DFT results

When CuAlTeSe (Cc) is calculated with r2SCAN, the calculated Eg is 1.51 eV. When CsTi3Te3 (P63/m, No. 176) is calculated with r2SCAN (remark: the magnetic order is undecided), the magnetic moment is 0.71 Bohr magnetons per atom. We ran r2SCAN on Ti2FeSb3 (P63/mmc, No. 194) and found that its largest atom-resolved magnetic moment is 2.79 μB, its magnetic polarization J is 0.00 T, its abs(P(EF)) is 0.00 % and its E(lowest non-FM order) − E(FM) is -152.4 meV per magnetic atom. We ran r2SCAN on LiLuHfTaO5N (P21, No. 4) and found that its magnetic moment is 0.00 Bohr magnetons per atom.